Calculated properties

Calculations on a surface Ru atom (bonded to 9 Ru, and to Mo of the adsorbate; level with the adsorbate-free surface's top heavy atom) beside the adsorbed product of the step MoCl5 → MoCl4* + Cl* on pristine Ru(0001) (coverage 0.99 per nm²) with r2SCAN on r2SCAN+rVV10 geometries (remark: the product may have lower forms) yield an initial-state Bader charge of Ru (no core hole) of -0.14 e, a net Bader charge of the core-ionized ruthenium atom, core-hole charge included of -0.45 e, a ground-state spin moment on the ruthenium atom of -0.19 μB and a m_spin at the Ru site (core hole present) of -0.04 μB.
Calculations on a surface Ru atom (bonded to 6 Al and 4 Ru, and to Cl of the adsorbate; level with the adsorbate-free surface's top heavy atom; one of 3 alike) beside reacted WCl6 (split into Cl4W (on Al and Ru) and 2 × Cl (on Al and Ru)) on clean (110)-oriented RuAl surface (coverage 1.00 per nm²) with r2SCAN on r2SCAN+rVV10 geometries (remark: other products may be lower) yield an initial-state Bader charge of Ru (no core hole) of -1.60 e, a net Bader charge of the core-ionized ruthenium atom, core-hole charge included of -1.47 e and a difference between the highest and lowest initial-state Ru 3d5/2 shifts of like atoms of 0.26 eV.